SiGe in P6_3/mmc by PET-OMAD-S (machine-learned potential) → elastic stiffness coefficient c44 41.18 GPa